Compound, Symmetry, Theory, Result
Bi2Ba6AsN, #14, hybrid DFT (HSE06), calculated band gap 1.1 eV
C14H10O5, #2, r2SCAN+rVV10, formation energy -0.3 eV per atom
K2Mn(SeO4)2·2H2O, P-1, r2SCAN+U, atomic volume 13 Å³ per atom
NiCoYP2, #119, DFT (r2SCAN), net magnetic moment μ 0.0 μB per atom
As2P, #1, DFT (r2SCAN), hole effective mass at 17° from the c* axis 0.33 m_0; hole effective mass mh* at 18° from [010] 0.92 m_0; hole effective mass mh* at 17° from [100] 1.1 m_0
NiMn2, #62, DFT (r2SCAN), plasma frequency 1.62 eV; RMS Fermi velocity 1.87 ×10⁵ m/s; ρ0λ product 39.4 ×10⁻¹⁶ Ω m²; lowest Drude plasma frequency 1.53 eV; Drude plasma energy (maximum over directions) 1.76 eV; product of resistivity and electron mean free path along the most favourable axis 33.4 ×10⁻¹⁶ Ω m²
TiRb2Se3, #2, r2SCAN+rVV10, dNN(Ti–Se) 2.33 Å; dNN(Rb–Se) 3.42 Å
FeCsI4, #68, r2SCAN+U+rVV10, dNN(Fe–I) 2.56 Å; dNN(Cs–I) 3.89 Å
CmTaO4, #15, DFT (r2SCAN), total magnetic moment 0.00 μB per formula unit
Ba2H3Cl, P-3m1, r2SCAN shifted to the HSE06 gap, n(E ⊥ c) at 589 nm 2.04; index of refraction along c at a wavelength of 589 nm 1.96
Rh2Y6C, #14, DFT (r2SCAN), atomic volume 24 Å³ per atom
Ag4Ru6O19, I23, DFT (r2SCAN), average atomic basin volume of silver from Bader analysis 18.8 Å^3; average atomic basin volume of ruthenium from Bader analysis 9.5 Å^3; average atomic basin volume of oxygen from Bader analysis 12.3 Å^3